* Al(N(CH3)2)I adsorbed on Al/Cu-terminated θ-CuAl2(101): rev-vdW-DF2 closest Al(ads)–Cu(surf) contact 2.37 Å, shortest bond from adsorbate Al to surface Al 2.76 Å, closest N(ads)–Al(surf) contact 2.02 Å, internal Al-N bond length of the adsorbate 1.97 Å, longest C–N bond in the adsorbed species 1.50 Å, internal Al-I bond length of the adsorbate 2.54 Å